Relaxed structures from a DFT study of Co at the coincidence interface of Rh(111) with N-terminated WC-type TaN(0001)

They can include metastable forms and reference structures, such as a clean host or a free molecule. Learned potentials proposed many of the starting structures, and made any amorphous part.

A periodic cell (CoN52Rh95Ta39, net moment 2.7 μB), relaxed in r2SCAN with the first 42 atoms held:
187
Lattice="10.7495 0 0 -5.3747 9.3093 0 -5.3747 3.1031 22.7178" pbc="T T T"
Ta 5.364 3.093 19.242
Ta -2.479 3.802 19.221
Ta 3.282 5.258 19.212
Ta -4.564 5.951 19.209
Ta -1.654 6.655 19.212
Ta 1.223 7.398 19.221
Ta -6.622 8.13 19.209
Ta -3.706 8.823 19.209
Ta -0.821 9.541 19.242
Ta -8.687 10.27 19.242
Ta -5.771 10.991 19.212
Ta -2.888 11.704 19.221
Ta 0.41 4.532 19.253
N -2.947 5.473 20.343
N 2.905 6.968 20.343
N -4.964 7.635 20.312
N -4.101 10.463 20.343
N -0.821 3.292 20.441
N 2.099 4.085 20.441
N -5.826 4.811 20.35
N -0.047 6.218 20.441
N -2.087 8.3 20.35
N 0.832 9.041 20.45
N -6.979 9.793 20.35
N -1.27 11.221 20.45
N -9.081 11.952 20.45
Rh 0.444 7.637 22.11
Rh -7.671 12.317 22.11
Rh -2.291 12.259 22.11
Rh 1.814 5.198 22.228
Rh -6.22 5.251 22.236
Rh -3.533 5.37 22.234
Rh -0.868 5.414 22.228
Rh -7.641 7.527 22.234
Rh -2.272 7.739 22.236
Rh -9.038 9.901 22.182
Rh -6.401 9.914 22.236
Rh -3.719 10.006 22.234
Rh -0.965 10.03 22.182
Rh -10.265 12.283 22.182
Rh -5.089 12.293 22.228
Rh -4.964 7.635 22.28
Rh 0.442 1.431 1.692
Rh 3.116 1.449 1.677
Rh 5.783 1.433 1.694
Rh 8.49 1.419 1.686
Rh -0.923 3.747 1.705
Rh 7.129 3.736 1.676
Rh 1.757 3.778 1.706
Rh 4.441 3.785 1.686
Rh -2.298 6.061 1.694
Rh 0.39 6.083 1.706
Rh 3.079 6.117 1.692
Rh 5.768 6.078 1.659
Rh -3.607 8.41 1.667
Rh -0.958 8.405 1.687
Rh 1.728 8.425 1.676
Rh 4.436 8.434 1.659
Rh -0.943 0.656 3.866
Rh 1.753 0.659 3.878
Rh 4.44 0.667 3.869
Rh 7.12 0.659 3.869
Rh -2.288 2.984 3.879
Rh 0.408 2.985 3.886
Rh 3.103 2.988 3.878
Rh 5.785 2.986 3.87
Rh -3.631 5.315 3.876
Rh -0.943 5.316 3.886
Rh 1.755 5.32 3.893
Rh 4.445 5.314 3.867
Rh -4.97 7.641 3.864
Rh -2.28 7.648 3.872
Rh 3.097 7.647 3.872
Rh 0.408 7.65 3.878
Rh 4.433 6.878 6.048
Rh -0.937 2.219 6.066
Rh 1.758 2.211 6.062
Rh 4.434 2.213 6.094
Rh 7.118 2.217 6.092
Rh -2.287 4.536 6.076
Rh 0.408 4.543 6.076
Rh 3.084 4.543 6.078
Rh 5.767 4.537 6.076
Rh -3.63 6.864 6.059
Rh -0.938 6.869 6.063
Rh 1.745 6.876 6.078
Rh -4.961 9.204 6.057
Rh -2.271 9.193 6.075
Rh 0.408 9.201 6.092
Rh 3.091 9.207 6.073
Rh 0.367 1.448 8.247
Rh -2.267 6.138 8.247
Rh 5.778 6.097 8.241
Rh -3.629 8.434 8.24
Rh 4.431 8.419 8.238
Rh 3.074 1.444 8.288
Rh 5.775 1.444 8.272
Rh 8.439 1.459 8.277
Rh 4.429 3.744 8.284
Rh -0.97 3.802 8.262
Rh 1.735 3.753 8.296
Rh 7.112 3.79 8.284
Rh 0.444 6.106 8.271
Rh 3.103 6.06 8.27
Rh -0.912 8.447 8.282
Rh 1.768 8.421 8.279
Rh 0.273 3.016 10.421
Rh 4.489 5.269 10.425
Rh -3.574 5.403 10.435
Rh -0.872 5.433 10.415
Rh -4.972 7.65 10.383
Rh 3.128 7.573 10.419
Rh -2.265 7.733 10.417
Rh -6.386 9.953 10.424
Rh -3.722 9.996 10.423
Rh 5.814 2.998 10.49
Rh -2.306 3.09 10.547
Co 1.813 5.236 10.46
Rh 0.509 7.61 10.533
Rh 1.723 9.941 10.49
Rh -0.973 10.031 10.501
Rh 2.972 2.977 10.554
N 4.131 1.903 12.203
N 7.041 2.621 12.195
N -0.826 3.268 12.218
N 2.115 4.079 12.187
N -0.036 6.207 12.206
N 0.825 9.05 12.195
N 4.942 4.81 12.299
N -2.947 5.475 12.313
N 2.903 6.935 12.292
N -4.963 7.63 12.347
N -2.099 8.302 12.302
N -6.978 9.771 12.302
N -4.1 10.45 12.315
Ta 2.492 2.399 13.424
Ta 5.372 3.091 13.416
Ta -2.475 3.793 13.43
Ta 0.412 4.522 13.387
Ta 3.287 5.246 13.438
Ta -1.645 6.646 13.433
Ta 1.223 7.395 13.423
Ta -6.631 8.117 13.445
Ta -0.822 9.536 13.413
Ta 2.066 10.258 13.413
Ta -5.768 10.983 13.443
Ta -4.562 5.943 13.452
Ta -3.705 8.818 13.453
N -3.722 2.609 14.903
N -0.82 3.333 14.911
N 2.062 4.056 14.906
N 4.956 4.757 14.927
N -2.894 5.461 14.931
N -0.006 6.189 14.907
N 2.874 6.924 14.927
N -4.965 7.631 14.94
N -2.058 8.345 14.925
N 0.818 9.066 14.902
N -7.037 9.786 14.927
N -4.118 10.505 14.931
N -1.235 11.216 14.903
Ta 2.484 2.384 16.325
Ta 5.373 3.094 16.328
Ta -2.481 3.806 16.327
Ta 0.412 4.527 16.323
Ta 3.299 5.247 16.325
Ta -4.552 5.954 16.328
Ta -1.654 6.668 16.325
Ta 1.232 7.394 16.324
Ta -6.622 8.114 16.326
Ta -3.716 8.826 16.328
Ta -0.827 9.543 16.327
Ta 2.063 10.258 16.327
Ta -5.784 10.977 16.327
N -0.818 3.336 17.74
N 2.06 4.061 17.739
N 4.952 4.761 17.729
N -2.898 5.464 17.722
N -0.007 6.191 17.739
N 2.875 6.928 17.721
N -4.964 7.633 17.715
N -2.059 8.345 17.728
N -7.034 9.79 17.728
N -4.117 10.505 17.722
N -3.723 2.612 17.751
N 0.818 9.068 17.75
N -1.236 11.217 17.751

A periodic cell (CoN52Rh95Ta39, net moment 2.8 μB), relaxed in r2SCAN with the first 42 atoms held:
187
Lattice="10.7495 0 0 -5.3747 9.3093 0 -5.3747 3.1031 22.7178" pbc="T T T"
Ta 5.364 3.093 19.242
Ta -2.479 3.802 19.221
Ta 3.282 5.258 19.212
Ta -4.564 5.951 19.209
Ta -1.654 6.655 19.212
Ta 1.223 7.398 19.221
Ta -6.622 8.13 19.209
Ta -3.706 8.823 19.209
Ta -0.821 9.541 19.242
Ta -8.687 10.27 19.242
Ta -5.771 10.991 19.212
Ta -2.888 11.704 19.221
Ta 0.41 4.532 19.253
N -2.947 5.473 20.343
N 2.905 6.968 20.343
N -4.964 7.635 20.312
N -4.101 10.463 20.343
N -0.821 3.292 20.441
N 2.099 4.085 20.441
N -5.826 4.811 20.35
N -0.047 6.218 20.441
N -2.087 8.3 20.35
N 0.832 9.041 20.45
N -6.979 9.793 20.35
N -1.27 11.221 20.45
N -9.081 11.952 20.45
Rh 0.444 7.637 22.11
Rh -7.671 12.317 22.11
Rh -2.291 12.259 22.11
Rh 1.814 5.198 22.228
Rh -6.22 5.251 22.236
Rh -3.533 5.37 22.234
Rh -0.868 5.414 22.228
Rh -7.641 7.527 22.234
Rh -2.272 7.739 22.236
Rh -9.038 9.901 22.182
Rh -6.401 9.914 22.236
Rh -3.719 10.006 22.234
Rh -0.965 10.03 22.182
Rh -10.265 12.283 22.182
Rh -5.089 12.293 22.228
Rh -4.964 7.635 22.28
Rh 0.443 1.43 1.696
Rh 3.116 1.446 1.676
Rh 5.784 1.431 1.694
Rh 8.491 1.418 1.687
Rh -0.922 3.745 1.707
Rh 7.13 3.733 1.676
Rh 1.758 3.776 1.707
Rh 4.442 3.782 1.686
Rh -2.297 6.056 1.691
Rh 0.391 6.081 1.705
Rh 3.081 6.115 1.691
Rh 5.769 6.075 1.657
Rh -3.604 8.406 1.657
Rh -0.955 8.402 1.685
Rh 1.73 8.423 1.675
Rh 4.438 8.432 1.659
Rh -0.942 0.652 3.872
Rh 1.755 0.652 3.876
Rh 4.441 0.662 3.868
Rh 7.121 0.656 3.867
Rh -2.286 2.982 3.88
Rh 0.41 2.981 3.893
Rh 3.105 2.981 3.878
Rh 5.788 2.982 3.869
Rh -3.627 5.313 3.873
Rh -0.942 5.316 3.886
Rh 1.759 5.318 3.884
Rh 4.45 5.311 3.866
Rh -4.964 7.64 3.858
Rh -2.281 7.646 3.863
Rh 0.409 7.648 3.879
Rh 3.102 7.643 3.87
Rh -0.935 2.215 6.068
Rh 1.762 2.211 6.076
Rh 4.441 2.203 6.093
Rh 7.123 2.21 6.093
Rh -2.284 4.53 6.077
Rh 0.409 4.538 6.065
Rh 3.093 4.537 6.064
Rh 5.774 4.531 6.074
Rh -3.624 6.86 6.054
Rh -0.931 6.864 6.066
Rh 1.748 6.874 6.07
Rh 4.433 6.874 6.054
Rh -4.958 9.198 6.056
Rh -2.27 9.19 6.068
Rh 0.411 9.192 6.093
Rh 3.095 9.206 6.068
Rh 0.364 1.437 8.25
Rh -2.257 6.131 8.245
Rh 3.122 6.064 8.242
Rh 5.79 6.092 8.238
Rh -3.623 8.425 8.236
Rh 4.433 8.419 8.24
Rh 3.085 1.418 8.284
Rh 5.783 1.428 8.27
Rh 8.437 1.451 8.285
Rh 1.742 3.727 8.259
Rh 4.442 3.728 8.277
Rh -0.967 3.804 8.269
Rh 7.12 3.781 8.285
Rh 0.454 6.109 8.27
Rh -0.897 8.428 8.296
Rh 1.765 8.41 8.29
Rh 0.283 3.015 10.416
Rh 1.828 5.218 10.406
Rh 4.497 5.259 10.421
Rh -3.565 5.392 10.426
Rh -0.844 5.496 10.432
Rh 3.123 7.549 10.421
Rh -4.968 7.646 10.386
Rh -2.273 7.727 10.416
Rh -6.393 9.949 10.425
Rh -3.722 9.983 10.425
Rh 3.018 2.924 10.538
Rh 5.824 2.979 10.491
Rh -2.296 3.088 10.547
Rh 1.716 9.889 10.495
Rh -0.963 9.997 10.498
Co 0.481 7.646 10.572
N 4.124 1.91 12.2
N 7.036 2.621 12.194
N -0.828 3.279 12.216
N 2.11 4.085 12.218
N -0.019 6.238 12.21
N 0.828 9.036 12.189
N 4.937 4.816 12.299
N -2.943 5.477 12.307
N 2.89 6.963 12.306
N -4.962 7.634 12.348
N -2.101 8.304 12.301
N -6.986 9.779 12.302
N -4.104 10.456 12.313
Ta 2.49 2.396 13.429
Ta 5.37 3.092 13.413
Ta -2.479 3.794 13.428
Ta 0.408 4.529 13.396
Ta 3.282 5.258 13.437
Ta -4.561 5.944 13.449
Ta -1.645 6.648 13.43
Ta 1.22 7.4 13.439
Ta -6.628 8.124 13.446
Ta -0.824 9.541 13.411
Ta 2.055 10.256 13.414
Ta -5.771 10.987 13.438
Ta -3.704 8.823 13.453
N -3.725 2.611 14.903
N -0.821 3.334 14.911
N 2.058 4.06 14.91
N 4.954 4.759 14.926
N -2.896 5.463 14.93
N -0.012 6.19 14.912
N 2.875 6.927 14.932
N -4.965 7.632 14.94
N -2.06 8.349 14.925
N 0.814 9.071 14.906
N -7.038 9.788 14.925
N -4.119 10.508 14.932
N -1.237 11.217 14.903
Ta 2.482 2.387 16.326
Ta 5.372 3.095 16.327
Ta -2.482 3.807 16.326
Ta 0.41 4.529 16.326
Ta 3.298 5.249 16.326
Ta -4.553 5.955 16.327
Ta -1.657 6.67 16.325
Ta 1.23 7.396 16.327
Ta -6.622 8.116 16.327
Ta -3.717 8.828 16.328
Ta -0.828 9.544 16.327
Ta 2.061 10.26 16.328
Ta -5.786 10.979 16.326
N -0.82 3.337 17.74
N 2.059 4.062 17.74
N 4.951 4.762 17.728
N -2.899 5.465 17.721
N -0.009 6.192 17.74
N 2.875 6.93 17.722
N -4.964 7.634 17.715
N -2.06 8.347 17.728
N -7.034 9.792 17.728
N -4.118 10.507 17.722
N -3.724 2.614 17.751
N 0.816 9.069 17.751
N -1.237 11.218 17.751

A periodic cell (CoN52Rh95Ta39, net moment 2.7 μB), relaxed in r2SCAN with the first 42 atoms held:
187
Lattice="10.7495 0 0 -5.3747 9.3093 0 -5.3747 3.1031 22.7178" pbc="T T T"
Ta 5.364 3.093 19.242
Ta -2.479 3.802 19.221
Ta 3.282 5.258 19.212
Ta -4.564 5.951 19.209
Ta -1.654 6.655 19.212
Ta 1.223 7.398 19.221
Ta -6.622 8.13 19.209
Ta -3.706 8.823 19.209
Ta -0.821 9.541 19.242
Ta -8.687 10.27 19.242
Ta -5.771 10.991 19.212
Ta -2.888 11.704 19.221
Ta 0.41 4.532 19.253
N -2.947 5.473 20.343
N 2.905 6.968 20.343
N -4.964 7.635 20.312
N -4.101 10.463 20.343
N -0.821 3.292 20.441
N 2.099 4.085 20.441
N -5.826 4.811 20.35
N -0.047 6.218 20.441
N -2.087 8.3 20.35
N 0.832 9.041 20.45
N -6.979 9.793 20.35
N -1.27 11.221 20.45
N -9.081 11.952 20.45
Rh 0.444 7.637 22.11
Rh -7.671 12.317 22.11
Rh -2.291 12.259 22.11
Rh 1.814 5.198 22.228
Rh -6.22 5.251 22.236
Rh -3.533 5.37 22.234
Rh -0.868 5.414 22.228
Rh -7.641 7.527 22.234
Rh -2.272 7.739 22.236
Rh -9.038 9.901 22.182
Rh -6.401 9.914 22.236
Rh -3.719 10.006 22.234
Rh -0.965 10.03 22.182
Rh -10.265 12.283 22.182
Rh -5.089 12.293 22.228
Rh -4.964 7.635 22.28
Rh 0.446 1.417 1.692
Rh 3.12 1.434 1.674
Rh 5.786 1.42 1.694
Rh 8.493 1.406 1.686
Rh -0.92 3.731 1.711
Rh 7.133 3.722 1.677
Rh 1.76 3.764 1.706
Rh 4.444 3.771 1.686
Rh -2.292 6.044 1.694
Rh 0.394 6.07 1.707
Rh 3.082 6.104 1.692
Rh 5.772 6.062 1.657
Rh -3.601 8.393 1.658
Rh -0.953 8.391 1.687
Rh 1.731 8.412 1.677
Rh 4.44 8.42 1.658
Rh -0.935 0.63 3.865
Rh 1.76 0.63 3.872
Rh 4.445 0.643 3.873
Rh 7.126 0.635 3.868
Rh -2.281 2.96 3.881
Rh 0.418 2.957 3.89
Rh 3.109 2.961 3.877
Rh 5.789 2.962 3.87
Rh -3.625 5.294 3.874
Rh -0.937 5.296 3.894
Rh 1.763 5.298 3.888
Rh 4.452 5.29 3.867
Rh -4.961 7.619 3.858
Rh -2.277 7.627 3.865
Rh 0.413 7.629 3.879
Rh 3.105 7.623 3.873
Rh -0.928 2.186 6.067
Rh 1.764 2.181 6.069
Rh 4.444 2.174 6.1
Rh 7.129 2.186 6.084
Rh -2.281 4.499 6.077
Rh 0.413 4.508 6.069
Rh 3.096 4.504 6.069
Rh 5.778 4.499 6.075
Rh -3.617 6.828 6.056
Rh -0.928 6.835 6.064
Rh 1.752 6.846 6.073
Rh 4.439 6.843 6.053
Rh -4.951 9.168 6.055
Rh -2.261 9.163 6.078
Rh 0.415 9.172 6.096
Rh 3.098 9.18 6.071
Rh 0.38 1.39 8.247
Rh 3.122 6.024 8.246
Rh -2.255 6.093 8.249
Rh 5.791 6.056 8.238
Rh -3.613 8.386 8.241
Rh 4.44 8.38 8.233
Rh 3.104 1.369 8.313
Rh 5.772 1.39 8.303
Rh 8.438 1.418 8.277
Rh 1.758 3.673 8.267
Rh 4.444 3.69 8.28
Rh 7.118 3.746 8.282
Rh -0.956 3.752 8.261
Rh 0.462 6.059 8.259
Rh -0.899 8.394 8.282
Rh 1.773 8.38 8.278
Rh 0.289 2.935 10.416
Rh 1.836 5.138 10.428
Rh 4.501 5.232 10.422
Rh -3.567 5.36 10.429
Rh -0.859 5.378 10.406
Rh 3.136 7.523 10.423
Rh -4.964 7.606 10.38
Rh -2.242 7.699 10.418
Rh -6.385 9.91 10.415
Rh -3.723 9.926 10.444
Rh 3.078 2.831 10.541
Rh 5.818 2.946 10.5
Rh -2.3 3.056 10.541
Rh 0.508 7.558 10.538
Co -0.915 9.942 10.535
Rh 1.734 9.898 10.477
N 4.119 1.907 12.184
N 7.033 2.638 12.197
N -0.83 3.294 12.22
N 2.1 4.115 12.231
N -0.056 6.251 12.209
N 0.78 9.083 12.178
N 4.937 4.831 12.305
N -2.953 5.486 12.31
N 2.902 6.978 12.313
N -4.973 7.648 12.345
N -2.066 8.367 12.279
N -6.98 9.787 12.3
N -4.109 10.484 12.305
Ta 2.489 2.415 13.428
Ta 5.36 3.106 13.411
Ta -2.481 3.808 13.428
Ta 0.401 4.55 13.394
Ta 3.279 5.27 13.442
Ta -1.664 6.677 13.429
Ta 1.213 7.424 13.422
Ta -3.701 8.835 13.436
Ta -0.827 9.565 13.433
Ta 2.057 10.274 13.41
Ta -5.773 11.004 13.441
Ta -4.562 5.966 13.454
Ta -6.633 8.143 13.452
N -3.727 2.623 14.9
N -0.824 3.348 14.911
N 2.056 4.075 14.914
N 4.951 4.77 14.928
N -2.9 5.477 14.93
N -0.014 6.208 14.904
N 2.869 6.94 14.932
N -4.964 7.645 14.94
N -2.067 8.36 14.925
N 0.818 9.082 14.905
N -7.039 9.801 14.926
N -4.121 10.521 14.926
N -1.241 11.236 14.905
Ta 2.48 2.397 16.326
Ta 5.37 3.105 16.328
Ta -2.484 3.817 16.325
Ta 0.408 4.54 16.325
Ta 3.295 5.259 16.328
Ta -4.555 5.964 16.328
Ta -1.659 6.68 16.324
Ta 1.228 7.406 16.325
Ta -6.624 8.125 16.328
Ta -3.719 8.837 16.325
Ta -0.83 9.554 16.329
Ta 2.06 10.269 16.327
Ta -5.787 10.989 16.326
N -0.821 3.343 17.74
N 2.057 4.068 17.74
N 4.95 4.768 17.729
N -2.9 5.471 17.721
N -0.01 6.199 17.739
N 2.873 6.936 17.722
N -4.965 7.64 17.715
N -2.062 8.352 17.728
N -7.035 9.798 17.728
N -4.119 10.512 17.721
N -3.725 2.619 17.751
N 0.816 9.075 17.751
N -1.238 11.225 17.751

A periodic cell (CoN52Rh95Ta39, net moment 2.7 μB), relaxed in r2SCAN with the first 42 atoms held:
187
Lattice="10.7495 0 0 -5.3747 9.3093 0 -5.3747 3.1031 22.7178" pbc="T T T"
Ta 5.364 3.093 19.242
Ta -2.479 3.802 19.221
Ta 3.282 5.258 19.212
Ta -4.564 5.951 19.209
Ta -1.654 6.655 19.212
Ta 1.223 7.398 19.221
Ta -6.622 8.13 19.209
Ta -3.706 8.823 19.209
Ta -0.821 9.541 19.242
Ta -8.687 10.27 19.242
Ta -5.771 10.991 19.212
Ta -2.888 11.704 19.221
Ta 0.41 4.532 19.253
N -2.947 5.473 20.343
N 2.905 6.968 20.343
N -4.964 7.635 20.312
N -4.101 10.463 20.343
N -0.821 3.292 20.441
N 2.099 4.085 20.441
N -5.826 4.811 20.35
N -0.047 6.218 20.441
N -2.087 8.3 20.35
N 0.832 9.041 20.45
N -6.979 9.793 20.35
N -1.27 11.221 20.45
N -9.081 11.952 20.45
Rh 0.444 7.637 22.11
Rh -7.671 12.317 22.11
Rh -2.291 12.259 22.11
Rh 1.814 5.198 22.228
Rh -6.22 5.251 22.236
Rh -3.533 5.37 22.234
Rh -0.868 5.414 22.228
Rh -7.641 7.527 22.234
Rh -2.272 7.739 22.236
Rh -9.038 9.901 22.182
Rh -6.401 9.914 22.236
Rh -3.719 10.006 22.234
Rh -0.965 10.03 22.182
Rh -10.265 12.283 22.182
Rh -5.089 12.293 22.228
Rh -4.964 7.635 22.28
Rh 0.441 1.43 1.693
Rh 3.114 1.447 1.677
Rh 5.78 1.431 1.696
Rh 8.487 1.419 1.687
Rh -0.925 3.746 1.706
Rh 7.126 3.734 1.675
Rh 1.756 3.776 1.706
Rh 4.438 3.783 1.687
Rh -2.299 6.058 1.693
Rh 0.388 6.082 1.707
Rh 3.076 6.116 1.692
Rh 5.765 6.076 1.657
Rh -3.608 8.406 1.658
Rh -0.96 8.404 1.693
Rh 1.726 8.423 1.678
Rh 4.434 8.432 1.657
Rh -0.946 0.653 3.866
Rh 1.748 0.653 3.873
Rh 4.436 0.667 3.876
Rh 7.117 0.659 3.87
Rh -2.292 2.982 3.879
Rh 0.405 2.979 3.888
Rh 3.096 2.984 3.878
Rh 5.781 2.985 3.869
Rh -3.636 5.314 3.873
Rh -0.948 5.314 3.889
Rh 1.751 5.318 3.887
Rh 4.441 5.312 3.87
Rh -4.973 7.641 3.856
Rh -2.288 7.646 3.872
Rh 0.406 7.648 3.885
Rh 3.095 7.644 3.873
Rh -3.629 6.861 6.049
Rh -0.946 2.216 6.067
Rh 1.753 2.213 6.075
Rh 4.431 2.211 6.093
Rh 7.109 2.217 6.096
Rh -2.297 4.534 6.076
Rh 0.399 4.54 6.068
Rh 3.086 4.539 6.071
Rh 5.76 4.535 6.083
Rh -0.94 6.867 6.068
Rh 1.742 6.875 6.078
Rh 4.426 6.87 6.057
Rh -4.967 9.196 6.053
Rh -2.276 9.192 6.073
Rh 0.404 9.201 6.099
Rh 3.085 9.207 6.074
Rh 0.356 1.435 8.246
Rh -2.28 6.133 8.247
Rh -3.638 8.424 8.235
Rh 4.426 8.414 8.235
Rh 3.071 1.43 8.283
Rh 5.767 1.455 8.278
Rh 8.427 1.456 8.28
Rh 1.723 3.729 8.258
Rh -0.984 3.796 8.262
Rh 4.42 3.758 8.314
Rh 7.098 3.794 8.284
Rh 0.436 6.109 8.26
Rh 3.112 6.064 8.254
Rh 5.767 6.091 8.26
Rh -0.917 8.444 8.281
Rh 1.763 8.423 8.288
Rh 0.246 2.99 10.423
Rh 1.801 5.209 10.402
Rh -3.584 5.403 10.433
Rh -0.891 5.431 10.415
Rh 3.148 7.537 10.429
Rh -4.981 7.651 10.377
Rh -2.276 7.726 10.416
Rh -6.4 9.94 10.416
Rh -3.73 9.979 10.429
Rh 2.984 2.925 10.546
Rh 5.756 3.037 10.499
Rh -2.346 3.077 10.549
Co 4.488 5.264 10.462
Rh 1.715 9.949 10.494
Rh -0.973 10.013 10.49
Rh 0.506 7.61 10.553
N 4.128 1.904 12.198
N 7.053 2.621 12.193
N -0.807 3.274 12.225
N 2.13 4.075 12.209
N 4.933 4.796 12.248
N -0.052 6.223 12.221
N 0.825 9.047 12.195
N -2.942 5.471 12.311
N 2.917 6.947 12.306
N -4.96 7.628 12.344
N -2.099 8.3 12.303
N -6.971 9.777 12.303
N -4.099 10.452 12.318
Ta 2.497 2.393 13.428
Ta 5.376 3.095 13.407
Ta -2.469 3.793 13.428
Ta 0.423 4.529 13.391
Ta 3.295 5.25 13.439
Ta -4.564 5.94 13.436
Ta -1.65 6.649 13.443
Ta 1.227 7.394 13.428
Ta -6.623 8.123 13.445
Ta -0.82 9.536 13.412
Ta 2.07 10.261 13.412
Ta -5.765 10.986 13.445
Ta -3.702 8.819 13.453
N -3.719 2.611 14.901
N -0.816 3.335 14.913
N 2.064 4.058 14.911
N 4.959 4.758 14.916
N -2.895 5.462 14.929
N -0.003 6.191 14.912
N 2.877 6.927 14.93
N -4.962 7.629 14.939
N -2.056 8.348 14.927
N 0.821 9.068 14.902
N -7.034 9.788 14.927
N -4.115 10.506 14.934
N -1.231 11.217 14.902
Ta 2.486 2.385 16.326
Ta 5.375 3.094 16.325
Ta -2.479 3.807 16.326
Ta 0.414 4.529 16.325
Ta 3.3 5.248 16.324
Ta -4.55 5.954 16.324
Ta -1.653 6.67 16.326
Ta 1.234 7.395 16.326
Ta -6.62 8.115 16.327
Ta -3.714 8.826 16.328
Ta -0.825 9.544 16.327
Ta 2.064 10.259 16.327
Ta -5.782 10.978 16.328
N -0.818 3.337 17.74
N 2.062 4.062 17.74
N 4.953 4.761 17.727
N -2.898 5.464 17.721
N -0.006 6.192 17.74
N 2.877 6.929 17.721
N -4.962 7.632 17.715
N -2.058 8.347 17.729
N -7.033 9.791 17.728
N -4.116 10.506 17.723
N -3.722 2.613 17.75
N 0.819 9.069 17.75
N -1.235 11.218 17.75
